First-principles data

Task: estimate the ωB97X-D3(BJ) result for gaseous W(CO)4(PMe3)⁻ (doublet, anion of: tetracarbonyl(trimethylphosphine)tungsten).
Answer: max. bond angle C-W-P 177 °